Simulation summary

Calculations on VCo3Pd2 in Pmmm with DFT-r2SCAN yield a mass per unit volume of 9.48 g/cm^3, an energy above the lowest-energy combination of other phases of 129 meV per atom, an E_coh of 4.54 eV per atom and a density of states at the Fermi level of 0.85 per eV per atom.
Calculations on Zn3O in P-6m2, hexagonal with DFT-r2SCAN yield a mass per unit volume of 7.07 g/cm^3, an energy above the lowest-energy combination of other phases of 279 meV per atom, an E_coh of 2.35 eV per atom and a density of states at the Fermi level of 0.15 per eV per atom.
With DFT-r2SCAN, we obtain for HfNbC in Pmn2_1, orthorhombic a mass per unit volume of 10.35 g/cm^3, an energy above the lowest-energy combination of other phases of 102 meV per atom, an E_coh of 7.44 eV per atom and a density of states at the Fermi level of 0.35 per eV per atom.
Calculations on RaBa4CaIn4NOF25 in Pm, monoclinic with DFT-r2SCAN yield a mass per unit volume of 5.62 g/cm^3, an energy above the lowest-energy combination of other phases of 75 meV per atom and an E_coh of 4.64 eV per atom.
With r2SCAN+rVV10, we obtain for V2OS3 in P2_1/m, monoclinic a mass per unit volume of 3.53 g/cm^3, an energy above the lowest-energy combination of other phases of 84 meV per atom and an E_coh of 5.05 eV per atom.
With r2SCAN+rVV10, we obtain for CoSiTe4 in P2_1, monoclinic a mass per unit volume of 6.73 g/cm^3, an energy above the lowest-energy combination of other phases of 81 meV per atom, an E_coh of 3.39 eV per atom and a density of states at the Fermi level of 0.45 per eV per atom.
Calculations on AlC3N5 in Pnma, orthorhombic with r2SCAN+rVV10 yield a mass per unit volume of 2.58 g/cm^3, an energy above the lowest-energy combination of other phases of 81 meV per atom and an E_coh of 5.96 eV per atom.
Calculations on Cu5NbO4 in P-1, triclinic with DFT-r2SCAN yield a mass per unit volume of 6.16 g/cm^3, an energy above the lowest-energy combination of other phases of 47 meV per atom, an E_coh of 4.92 eV per atom and a density of states at the Fermi level of 0.06 per eV per atom.